crystal, space group, system, theory, remark, result
monoclinic ordered Hf0.5Ti0.5Ge0.5Si1.5, C2, -, LDA, -, atomic volume 15.0 Å^3/atom
Ta7W, Im-3m, +4.5% biaxial strain in the (001) plane, PBE, -, electronic density of states near the Fermi level (within about 0.2 eV) 1.176 states/eV per atom; E(ε) − E(0) 44.45 meV per atom; average of the two in-plane principal stresses (tension taken as positive) 8.561 GPa
CoCu, P63/mmc, -, BLYP, -, electronic density of states near the Fermi level (within about 0.2 eV) 0.963 states/eV per atom; avg. Fermi velocity vF 3.289 10⁵ m/s; spin polarisation near the Fermi level -65.94 %; largest local magnetic moment (spin contribution) 1.573 μ_B
tetragonal Cs3BrI2, P4/mmm, -, PBE, -, E_form -1.71 eV per atom
orthorhombic MnNbO4, Cmmm, -, r2SCAN, not the ground state; doubtful: it includes the strain energy of another functional's geometry, E_form -2.46 eV per atom
Mn2Cu3, I4/mmm, +1% uniaxial strain along [100], PBEsol, -, magnetization M 1.47 Bohr magnetons per atom
CuRh2O4, Fd-3m, -, PBE, -, magnetization M 0.14 Bohr magnetons per atom
rhombohedral ZrSi3O8, R3m, using the GeSi3O8 cell parameters, revPBE, -, theoretical bandgap energy 5.00 eV